Calculated properties

crystal & symmetry & case & functional & remark & result \\
\hline
tetragonal TiPt$_{8}$ & I4/mmm, tetragonal & - & r2SCAN meta-GGA & not checked against measurements & S$_{F}$, summed over both spins 40.5 Å⁻²; average carrier speed at the Fermi level 5.49 ×10⁵ m/s; Fermi-level DOS per atom 0.958 states/(eV atom) \\
isolated slab of 7 cation layers cleaved from bulk α-Al$_{2}$O$_{3}$ (corundum, R$\bar{3}$c) along the (01$\bar{1}$2) plane & - & indices based on a 4.8 × 4.8 × 13.0 Å unit cell, bare surfaces & r²SCAN+rVV10 & not checked against measurements; the k-mesh can miss a band edge & depth of the bulk conduction band minimum below the higher of the two surface vacuum levels 2.00 eV; E$_{ea}$ relative to the bulk conduction-band edge (face with the lower vacuum energy) 0.12 eV \\
bare Mo(110) & - & reaction Ru(tmm)(CO)3 → C7H5O3Ru* + H* (by C-H scission; Ru(tmm)(CO)3 = tricarbonyl(trimethylenemethane)ruthenium) at a full inhibitor layer of 3-hexyne (bound by hexyne → C6H9* + ½ H2; 3.3 per nm²), less one molecule per cell,, 1.54 nm² cell, gas at 10 Pa & transition-state theory on r²SCAN+rVV10 & not checked against measurements; an unconfirmed saddle; assumes that the H is carried off; with estimated vibrations & base-10 logarithm of the per-site net rate in s⁻¹ at 150 °C, assuming no competing reactions -5.1; base-10 logarithm of the per-site net rate in s⁻¹ at 250 °C, assuming no competing reactions -1.6; base-10 logarithm of the per-site net rate in s⁻¹ at 350 °C, assuming no competing reactions 0.5 \\
Si dangling-bond defect of the Si_2O≡Si type near the interface of HfO$_{2}$ on Si(001) & - & 0.4 Å into the Si from interface 1, the upper (001) face of Si against HfO2, total charge 0, reaction: Si• + HF → Si-F + H & RPBE & one path at one site in one model; the released atom ends up bonded, not free; an end point may not be fully relaxed; the reactants have a lower arrangement; not checked against measurements & energy change of the reaction (products minus reactants) -1.04 eV \\
Ru adatom on Ru(0001) at a B step with a triangular microfacet and Mn at every third edge site & - & - & transition-state theory on r²SCAN+rVV10 with PBEsol's prefactor & this method missed its lab check on barriers; the program warned about an electronic state; functionals disagree on its spin; the added element's arrangement is assumed; the prefactor is assumed, and may be tenfold off & frequency per pathway of exchange descent at the step edge at 25 °C 7.2e+08 s⁻¹; frequency per pathway of exchange descent at the step edge at 100 °C 4e+09 s⁻¹; frequency per pathway of exchange descent at the step edge at 250 °C 2.8e+10 s⁻¹; frequency per pathway of exchange descent at the step edge at 400 °C 8.4e+10 s⁻¹ \\
B at the Rh/TiN coincidence phase boundary with (111) planes facing each other and Ti-terminated TiN & - & one solute per 1.00 nm² of interface, lattice-matched at 16:13 surface cells with a 13.9° twist, mismatch strain of -0.4% and -0.4% taken up by TiN & GGA-PBEsol & the same calculation in r2SCAN missed its lab check; an idealized interface, with no sites tried inside the TiN; the conductor would break within itself first & Rice-Wang change in cleavage work per impurity atom (negative when embrittling), impurity left on the TiN side of the cleaved interface 1.22 eV \\
gas-phase reaction InMe3(NHMe2) → InMe3 + HNMe2 & - & - & a collision-limit estimate on r²SCAN-D4//PBE0-D3(BJ) & not checked against measurements & common logarithm of an upper bound on the high-pressure-limit rate constant in s⁻¹ at 200 °C 9.8; common logarithm of an upper bound on the high-pressure-limit rate constant in s⁻¹ at 300 °C 11.2; common logarithm of an upper bound on the high-pressure-limit rate constant in s⁻¹ at 400 °C 12.2 \\
a free-standing (111) film of 5 cation layers cut from rhombohedral (R3) HfO2 & - & indexed on a 5.1 × 5.1 × 5.1 Å cell, 1×2 cell, with 1 × (O²⁻ added on the positive face and O²⁻ taken off on the negative face) per 88 Å² cell, faces named by its polarization as cut & r²SCAN+rVV10 & not checked against measurements; the film left that phase as it relaxed, and what it became depends on the search & bond length averaged over cation layer 1 counting inward from the face toward which the polarization points 2.111 Å; bond length averaged over cation layer 2 counting inward from the face toward which the polarization points 2.127 Å; bond length averaged over cation layer 3 counting inward from the face toward which the polarization points 2.124 Å; bond length averaged over cation layer 4 counting inward from the face toward which the polarization points 2.124 Å; bond length averaged over cation layer 5 counting inward from the face toward which the polarization points 2.101 Å \\
Si(100)-(2×1), with one H on each dimer atom & - & surface Si atom (bonded to H and 2 Si, and to Ga of the adsorbate; 0.1 Å above the adsorbate-free surface's top heavy atom) beside reacted GaCl3 (inserted into a surface Si-Si bond), coverage 0.85 per nm² & r²SCAN+rVV10 & other products may be lower & bond length d(Si-H) 1.50 Å; internuclear distance of the silicon-silicon bond 2.35 Å; r(Si_surf–Ga_ads) 2.37 Å \\
isolated Bi atom on defective free-standing ML GaSe (one V_Se, upper face) & - & adsorption minimum, atom coming from beneath the sheet & r²SCAN+rVV10 & - & electrons lost by Bi according to Bader charge analysis 0.06 e; local magnetic moment on the Bi atom from Hirshfeld partitioning 2.68 μ_B; net spin magnetization 3 μ_B; nearest-neighbor Bi–Se distance 3.76 Å \\
non-crystalline SiO$_{2}$ with 4.1 surface OH groups per square nanometer & - & reaction [CHO2]* + Mo(CO)6 → [CHO2]Mo(CO)5* + CO at a full inhibitor layer of HCOOH (bound by HCOOH + OH* → CHO2* + H2O; 4.1 per nm²), less one molecule per cell,, simulation cell cross-section 1.45 nm² & ωB97M-V//r²SCAN+rVV10 & not checked against measurements; from a constrained structure, not a true saddle; one patch of a glass that a learned potential made; the slab has a lower form & TS energy relative to separated reactants 0.63 eV; reaction barrier from the adsorbed state 1.59 eV \\
gaseous CuF(NH2) & - & name: amidofluorocopper & r²SCAN-D4//ωB97X-D3(BJ) & not checked against measurements; the double hybrid and the other functionals disagree & vertical electron affinity EA_v 1.88 eV; AEA 2.02 eV; vertical detachment energy of the anion 2.50 eV \\